HSE06 + SOC run on monoclinic iridium silicide Ir4Si5 (P21/m, no. 11), conduction-band electrons finished: S at carrier concentration 1e+21 cm⁻³ and T = 600 K = -1 μV/K
HSE06 + SOC run on gamma-In2Se3, conduction-band electrons finished: S at carrier concentration 1e+18 cm⁻³ and T = 600 K = -346 μV/K, S at carrier concentration 1e+19 cm⁻³ and T = 600 K = -165 μV/K, S at carrier concentration 1e+20 cm⁻³ and T = 600 K = -53 μV/K
HSE06 + SOC run on La3Si3Cl2 (C2/m), electrons finished: S at carrier concentration 1e+18 cm⁻³ and T = 600 K = -10 μV/K, S at carrier concentration 1e+20 cm⁻³ and T = 600 K = -9 μV/K
HSE06 + SOC run on BaCaMgBi2 (Cmc21), holes finished: S at carrier concentration 1e+18 cm⁻³ and T = 600 K = 39 μV/K
HSE06 + SOC run on hexagonal zinc sulfide ZnS (P63mc, no. 186), conduction-band electrons finished: S at carrier concentration 1e+18 cm⁻³ and T = 600 K = -378 μV/K, S at carrier concentration 1e+19 cm⁻³ and T = 600 K = -190 μV/K, S at carrier concentration 1e+20 cm⁻³ and T = 600 K = -59 μV/K
HSE06 + SOC run on rhombohedral La2MgGeO6 (R-3, no. 148), conduction-band electrons finished: S at carrier concentration 1e+18 cm⁻³ and T = 600 K = -658 μV/K, S at carrier concentration 1e+19 cm⁻³ and T = 600 K = -460 μV/K, S at carrier concentration 1e+20 cm⁻³ and T = 600 K = -264 μV/K, S at carrier concentration 1e+21 cm⁻³ and T = 600 K = -91 μV/K
r2SCAN + SOC run on tetragonal ThCuPO (P4/nmm, no. 129), hole-type charge carriers (remark: The undoped crystal's own electrons and holes change the coefficient by 10 μV/K or more up to 10²⁰ per cm³ at 300 K, up to 10²⁰ at 600 K and up to 10²⁰ at 900 K, and the second set's often at heavier doping and lower temperature too. Those values, of which some even have their sign reversed, hang on the overlap, and on giving electrons and holes the same relaxation time. r2SCAN can close a real gap) finished: S at carrier concentration 1e+18 cm⁻³ and T = 600 K = -1 μV/K
HSE06 + SOC run on tetragonal Cu2AlBSe4 (I-4, no. 82), conduction-band electrons finished: S at carrier concentration 1e+18 cm⁻³ and T = 600 K = -532 μV/K, S at carrier concentration 1e+19 cm⁻³ and T = 600 K = -339 μV/K, S at carrier concentration 1e+20 cm⁻³ and T = 600 K = -185 μV/K, S at carrier concentration 1e+21 cm⁻³ and T = 600 K = -96 μV/K
HSE06 hybrid DFT run on trigonal Ge3Si2O(PO4)6 (P-31c, no. 163), hole-type charge carriers (remark: The holes are so heavy that they may hop rather than move in bands, which the calculation assumes) finished: S at carrier concentration 1e+21 cm⁻³ and T = 600 K = 205 μV/K
r2SCAN + SOC run on triclinic barium phosphide BaP8 (P-1, no. 2), hole-type charge carriers (remark: The undoped crystal's own electrons and holes change the coefficient by 10 μV/K or more up to 10¹⁸ per cm³ at 900 K, and the second set's often at heavier doping and lower temperature too. Those values hang on the gap, and on giving electrons and holes the same relaxation time. r2SCAN usually makes a gap too narrow. HSE06 gives these bands a gap of 1.44 eV) finished: S at carrier concentration 1e+21 cm⁻³ and T = 600 K = 69 μV/K
r2SCAN + SOC run on orthorhombic scandium telluride Sc2Te3 (Fddd, no. 70), hole-type charge carriers (remark: The undoped crystal's own electrons and holes change the coefficient by 10 μV/K or more up to 10¹⁹ per cm³ at 300 K, up to 10²⁰ at 600 K and up to 10²⁰ at 900 K, and the second set's often at heavier doping and lower temperature too. Those values, of which some even have their sign reversed, hang on the overlap, and on giving electrons and holes the same relaxation time. r2SCAN can close a real gap. HSE06 gives these bands a gap of 0.26 eV) finished: S at carrier concentration 1e+19 cm⁻³ and T = 600 K = 4 μV/K
HSE06 + SOC run on rhombohedral magnesium sulfide MgS (R3m, no. 160), conduction-band electrons finished: S at carrier concentration 1e+18 cm⁻³ and T = 600 K = -414 μV/K, S at carrier concentration 1e+20 cm⁻³ and T = 600 K = -74 μV/K
HSE06 + SOC run on rhombohedral calcium nitride Ca3N2 (R-3c, no. 167), hole-type charge carriers finished: S at carrier concentration 1e+18 cm⁻³ and T = 600 K = 822 μV/K, S at carrier concentration 1e+19 cm⁻³ and T = 600 K = 623 μV/K, S at carrier concentration 1e+20 cm⁻³ and T = 600 K = 425 μV/K, S at carrier concentration 1e+21 cm⁻³ and T = 600 K = 228 μV/K
HSE06 + SOC run on orthorhombic magnesium palladium oxide Mg2PdO4 (Cmmm, no. 65), hole-type charge carriers finished: S at carrier concentration 1e+18 cm⁻³ and T = 600 K = 721 μV/K, S at carrier concentration 1e+19 cm⁻³ and T = 600 K = 523 μV/K, S at carrier concentration 1e+20 cm⁻³ and T = 600 K = 330 μV/K, S at carrier concentration 1e+21 cm⁻³ and T = 600 K = 176 μV/K
HSE06 + SOC run on cubic lanthanum indium fluoride LaInF6 (Fm-3m, no. 225), conduction-band electrons finished: S at carrier concentration 1e+18 cm⁻³ and T = 600 K = -535 μV/K, S at carrier concentration 1e+19 cm⁻³ and T = 600 K = -338 μV/K, S at carrier concentration 1e+20 cm⁻³ and T = 600 K = -156 μV/K, S at carrier concentration 1e+21 cm⁻³ and T = 600 K = -43 μV/K
r2SCAN + SOC run on tetradymite (Bi2Te2S), hole-type charge carriers (remark: The undoped crystal's own electrons and holes change the coefficient by 10 μV/K or more up to 10¹⁸ per cm³ at 300 K, up to 10¹⁹ at 600 K and up to 10²⁰ at 900 K, and the second set's often at heavier doping and lower temperature too. Those values, of which some even have their sign reversed, hang on the gap, and on giving electrons and holes the same relaxation time. r2SCAN usually makes a gap too narrow. HSE06 gives these bands a gap of 0.18 eV) finished: S at carrier concentration 1e+18 cm⁻³ and T = 600 K = -20 μV/K